DFT results

HSE06 on r2SCAN geometries predicts that an In atom (bonded to 5 O; to 6 O without the defect; 3.30 Å from the defect) at interstitial H (charge -1; as a hydroxyl; nearest metals Ga at 2.5 Å, In at 2.7 Å, In at 2.9 Å, In at 2.9 Å and Zn at 3.0 Å) in amorphous-phase InGaZnO4 (remark: such values missed their lab check, which had only other elements; a learned potential made the glass; it may ionize in a larger cell; metals trap two of the electrons, and in HSE06 such forms are almost never as stable as charge +1; includes a lasting rearrangement of the glass) has a quadrupole coupling C_Q of ¹¹⁵In of -83 MHz. HSE06 on r2SCAN geometries predicts that an O atom (bonded to 3 Ga; 3.80 Å from the defect) at interstitial H (charge -1; as H on metal; nearest metals Ga at 1.7 Å, Ga at 2.0 Å, Ga at 2.2 Å, Ga at 2.7 Å and Ga at 2.9 Å) in amorphous gallium-zinc oxide (5:1 Ga:Zn) (remark: such values missed their lab check; a learned potential made the glass; usually not the lowest form at this charge) has a quadrupole coupling C_Q of ¹⁷O of 5.88 MHz. transition-state theory on PBEsol with r2SCAN+rVV10's prefactor gives a lone Cu adatom at a square-microfaceted A step on Al(111) (remark: the same calculation in r2SCAN+rVV10 missed its lab check on barriers; the prefactor is assumed, and may be tenfold off; only a scale, as the barrier is under 3 kT) a rate per path of descending the step by exchange (25 °C) of 2.4e+12 s⁻¹, a rate per path of descending the step by exchange (100 °C) of 2.4e+12 s⁻¹, a rate per path of descending the step by exchange (250 °C) of 2.5e+12 s⁻¹ and a rate per path of descending the step by exchange (400 °C) of 2.5e+12 s⁻¹. r2SCAN + T-matrix and Boltzmann transport predicts that the F_i defect in zinc-blende InAs (F-43m) (1E20 defects/cc, defect charge -1, free-carrier scattering off) (remark: this method missed its lab check on dopants that give free carriers; the defect's scattering is probably a little low; the host's gap nearly or wholly closes in this functional) has a lattice thermal conductivity at 200 K of 24.3 W/(m K), a lattice thermal conductivity at 400 K of 12.6 W/(m K) and a lattice thermal conductivity at 600 K of 8.26 W/(m K).